Calculated properties

Y₂Sc₂ZrP₃ in No. 1 by r2SCAN+rVV10 → volume per atom 22.6 Å^3/atom
Ba₅Sb₄ in No. 64 by G0W0 with spin-orbit coupling → theoretical Eg 0.92 eV
wurtzite indium(III) antimonide in No. 186 by the RPA on the bulk modulus (on r2SCAN's orbitals) → bulk modulus in the random-phase approximation 48 GPa; vs measured: InSb (zincblende, F-43m): bulk modulus = 47.4 GPa
Na₄MnO₄ in No. 2, double counting: following, bands: pbesol, kelvin: 600 by PBEsol+DMFT at 600 K → magnetic-ion contribution to the states at the poorer edge of the DMFT gap (0 if there is no gap or a wide band sets it) 58 %